DFT results

We ran B2GP-PLYP-D3(BJ)//ωB97X-D3(BJ) on the gas-phase dissociative electron attachment e⁻ + GaH3(py) → GaH2(py) + H⁻ (py: pyridine) (remark: not checked against measurements) and found that its thermochemical threshold energy at 0 K is 2.95 eV. When the gas-phase dissociative ionization e⁻ + Si(vinyl)Cl2 → SiCl2 + C2H3⁺ + 2 e⁻ is calculated with PBE0-D3(BJ)//ωB97X-D3(BJ) (remark: not checked against measurements), the thermochemical threshold energy at 0 K is 11.20 eV. We ran LAK on r²SCAN geometries on an O atom (bonded to 4 Zn; 3.01 Å from the defect) at an O vacancy (charge 0; the missing O was bonded to 4 Zn; nearest metals Zn at 1.5 Å, Zn at 1.7 Å, Zn at 2.0 Å, Zn at 2.1 Å and Zn at 2.8 Å) in gallium zinc oxide (amorphous, 1 Ga per 5 Zn) (remark: such values missed their lab check; a learned potential made the glass) and found that its quadrupole coupling C_Q of ¹⁷O is 2.13 MHz. We ran ωB97M-V without VV10//ωB97X-D3(BJ) on gaseous ZnMe2 (name: dimethylzinc) (remark: not checked against measurements) and found that its mean static electronic polarizability is 7.84 Å³. When gaseous SeCl(SH) (name: chloro(sulfanyl)selenium) is calculated with ωB97X-D3(BJ), the harmonic wavenumber (mode 1 of 6 in ascending order) is 168 cm-1, the harmonic wavenumber (mode 2 of 6 in ascending order) is 379 cm-1, the harmonic wavenumber (mode 3 of 6 in ascending order) is 415 cm-1, the harmonic wavenumber (mode 4 of 6 in ascending order) is 450 cm-1, the harmonic wavenumber (mode 5 of 6 in ascending order) is 884 cm-1 and the harmonic wavenumber (mode 6 of 6 in ascending order) is 2723 cm-1. When an isolated pair of neutral Sc and La atoms (lowest electronic state found) is calculated with scalar-relativistic r²SCAN, the highest occupied orbital energy (0.7 Å apart) is -3.42 eV, the highest occupied orbital energy (0.8 Å apart) is -4.14 eV, the highest occupied orbital energy (0.9 Å apart) is -3.92 eV, the highest occupied orbital energy (1 Å apart) is -3.58 eV, the highest occupied orbital energy (1.1 Å apart) is -3.07 eV and the highest occupied orbital energy (1.2 Å apart) is -2.75 eV. We ran r²SCAN on interstitial H in the Si2N2O/Si(001) interface region (4.3 Å into the amorphous Si2N2O from interface 2, bonded to 1 N at charge +1, bonded to 2 Si at charge -1, Fermi level at the VBM of Si, against H2 molecules) (remark: one site in one model; its depth differs with its charge; not checked against measurements) and found that its formation energy (charge -1) is 1.80 eV. When a C atom (in C9H24HfN3; bonded to 2 H, N and C; one of 3 alike) of the adsorbed product of the step Hf(NEtMe)4 → Hf(NEtMe)3* + NEtMe* on clean Si(100)-p(2×2) with buckled dimers (coverage 0.85 per nm²) is calculated with PBEsol ΔSCF on r²SCAN+rVV10 geometries (remark: not checked against measurements; the product may have lower forms), the core-level C 1s binding-energy shift (relative to C bonded to 2 H, N and C in gaseous Hf(NEtMe)4) is 0.04 eV. We ran HSE06 on r²SCAN geometries on an O atom (bonded to 2 In and 2 Zn; 2.43 Å from the defect) at an O vacancy holding two H (charge 0; as two H on metals; the missing O was bonded to 2 In and 2 Zn; nearest metals Zn at 2.0 Å, In at 2.1 Å, In at 2.2 Å, Zn at 2.5 Å and Zn at 3.4 Å) in non-crystalline In–Ga–Zn oxide with [In]:[Ga]:[Zn] = 2:1:1 (remark: such values missed their lab check; a learned potential made the glass) and found that its quadrupole coupling C_Q of ¹⁷O is -2.44 MHz. We ran r²SCAN+rVV10//rev-vdW-DF2 on adsorbed Ta(CH3)3Cl2 + adsorbed Al → adsorbed Ta(CH3)3Cl + adsorbed AlCl on Al-terminated Al3Ta(110) (remark: the same calculation in rev-vdW-DF2 missed its lab check; an adsorbed state has a lower form, perhaps behind a barrier; the path may rise further; only an estimate, as no saddle converged) and found that its activation barrier from the separately adsorbed reactants is 0.18 eV. We ran r²SCAN on r²SCAN+rVV10 geometries on a free-standing (101) film of 8 cation layers cut from polar orthorhombic (Pca21) ZrO2 (polar axis c, at +3% biaxial strain, with 1 × (OH⁻ added on the positive face and H⁺ added on the negative face) per 39 Å² cell) (remark: not checked against measurements) and found that its surface energy (mean of both faces, relative to the equally strained crystal and free H2O at 0 K) is 1.18 J/m2, its energy relative to the bulk monoclinic (P21/c) phase without strain and free H2O at 0 K is 463.9 meV per cation, its energy of the equally strained crystal that it was cut from relative to the bulk monoclinic (P21/c) phase without strain is 101.1 meV per cation and its energy change from the bare film (per pair of charges put on the faces, taking up H2O, negative if favorable) is -2.317 eV. We ran LAK on r²SCAN geometries on an O atom (bonded to 3 Ga; 2.64 Å from the defect) at an O vacancy (charge +2; the missing O was bonded to 1 In and 2 Ga; nearest metals Ga at 1.8 Å, In at 2.3 Å, Ga at 2.7 Å, Ga at 2.8 Å and In at 3.2 Å) in indium gallium oxide (amorphous, 1 In per 1 Ga) (remark: such values missed their lab check; a learned potential made the glass; includes a lasting rearrangement of the glass) and found that its quadrupole coupling C_Q of ¹⁷O is 5.24 MHz. We ran r²SCAN+rVV10 on rescaled PBEsol geometries on the (223) face of CoSi2 (fluorite structure, unreconstructed, terrace ending in a whole Si-Co-Si layer, vicinal to (111), second lowest-energy edge termination in PBEsol at midway chemical potentials, whose least coordinated atom is Si with 5 neighbours, stoichiometric) (remark: not checked against measurements) and found that its surface energy is 2.25 J/m2. We ran CCSD(T)//ωB97X-D3(BJ) on the gas-phase dissociative ionization e⁻ + SiF3(OMe) → SiF3⁺ + OCH3 + 2 e⁻ (remark: not checked against measurements) and found that its thermochemical threshold energy at 0 K is 14.56 eV. We ran PBEsol on HSE06 geometries on a Fe atom occupying a Si lattice site in sinoite (Si2N2O) (charge +1, spin 3/2, about C1 symmetry, nucleus: N with 2 Si at 1.76 to 1.77 Å and 1 Fe at 1.79 Å, 1.79 Å from the atom with the most spin) (remark: the ground state is unsure) and found that its isotropic ¹⁴N hyperfine coupling a is 0.98 MHz, its axial ¹⁴N hyperfine coupling b (A∥ = a + 2b) is -1.88 MHz, its quadrupole coupling eQVzz/h of ¹⁴N is 1.83 MHz and its net spin on the atom (in its Voronoi cell) is 0.071 electrons. We ran r²SCAN on a Ga atom (bonded to 4 O at 1.78 to 1.91 Å) in melt-quenched amorphous InGaZnO4 (quench rate 3 K/ps) (defect-free, quenched sample 8) (remark: such values missed their lab check; a learned potential made the glass) and found that its quadrupole coupling C_Q of ⁷¹Ga is -20.2 MHz and its field-gradient asymmetry η is 0.88. When the reaction [C5H7O2]* + Ru(tmm)(CO)3 → [C5H7O2]Ru(tmm)(CO)2* + CO (Ru(tmm)(CO)3 = tricarbonyl(trimethylenemethane)ruthenium) at a full inhibitor layer of acetylacetone (enol) (bound by Hacac → C5H7O2* + ½ H2; 2.7 per nm²) on clean (0001) facet of Co (1.47 nm² cell) is calculated with r²SCAN+rVV10 (remark: not checked against measurements; an unconfirmed saddle), the transition-state energy (relative to the separated reactants) is 1.64 eV and the activation barrier (from the adsorbed state) is 2.18 eV. We ran r²SCAN ΔSCF on r²SCAN+rVV10 geometries on a surface O atom (bonded to Si, and to Si of the adsorbate; 0.4 Å below the adsorbate-free surface's top heavy atom) beside the adsorbed product of the step O-Si(nPr)(OMe)2* + H2O → O-Si(nPr)(OH)(OMe)* + MeOH (earlier: Si(nPr)(OMe)3 binds at O-H and loses OMe as MeOH) on amorphous SiO2 bearing 4.1 OH groups per square nanometer (coverage 0.69 per nm²) (remark: its lab check passed, but had no case like this; one small patch, and a learned potential made the glass; the surface is metastable, as it has a lower form; the product may have lower forms) and found that its core-level O 1s binding energy (from the vacuum level of the adsorbate-free surface, calibrated to one measured line) is 537.76 eV, its core-level O 1s binding-energy shift (relative to the substrate's own line) is -0.45 eV, its initial-state part of the O 1s shift (relative to the substrate's own line) is -0.48 eV and its final-state (screening) part of the O 1s shift (relative to the substrate's own line) is 0.03 eV. When the gas-phase oxidative addition Co(CO)2(NO) + CH3OH → CoH(CH3O)(CO)2(NO) is calculated with PBE0-D3(BJ)//ωB97X-D3(BJ) (remark: the same calculation in ωB97M-V missed its lab check on transition metals' reaction enthalpies; spin-contaminated; a species has a lower, rearranged form; the path may end in a higher isomer of the product), the reaction enthalpy at 298 K is 93.9 kJ/mol. We ran r²SCAN-D4//ωB97X-D3(BJ) on the gas-phase dissociative ionization e⁻ + Si(NH2)(OMe)2 → Si(NH2)(OMe)⁺ + OCH3 + 2 e⁻ (remark: not checked against measurements) and found that its thermochemical threshold energy at 0 K is 10.92 eV. When gaseous MoCpCl2 (name: dichloro(cyclopentadienyl)molybdenum) is calculated with binary-encounter-Bethe (BEB) theory on Hartree-Fock orbitals with an ωB97M-V threshold (remark: not checked against measurements; Hartree-Fock's electronic state may differ from DFT's), the electron-impact ionization rate coefficient (Maxwellian electrons, kT = 2 eV) is 6.3e-16 m³/s, the electron-impact ionization rate coefficient (Maxwellian electrons, kT = 3 eV) is 4.7e-15 m³/s, the electron-impact ionization rate coefficient (Maxwellian electrons, kT = 5 eV) is 2.9e-14 m³/s and the electron-impact ionization rate coefficient (Maxwellian electrons, kT = 10 eV) is 1.5e-13 m³/s. We ran RPBE//rev-vdW-DF2 on C2H5 adsorbed on the Ru (0001) facet (remark: the same calculation in rev-vdW-DF2 missed its lab check) and found that its formation energy (against CH4(g) and H2(g)) is 1.64 eV. When a Cd atom occupying a Si lattice site in 4H-SiC (on the hexagonal site of Si, net spin 1 μB at charge -1 and 0 μB at charge -2) is calculated with HSE06 (remark: such energies were too low in their lab check), the vertical emission energy if radiative (electron capture at charge -1) is 1.40 eV, the vertical photoionization energy (electron release from charge -2) is 2.03 eV, the vertical emission energy if radiative (hole capture at charge -2) is 1.11 eV and the vertical photoionization energy (hole release from charge -1) is 1.74 eV. We ran ωB97X-D3(BJ) on gaseous GeH2(GeH3)⁻ (singlet, anion of: (germyl)dihydridogermanium) and found that its zero-point energy is 0.970 eV, its lowest harmonic wavenumber is 145 cm-1 and its highest harmonic wavenumber is 2018 cm-1.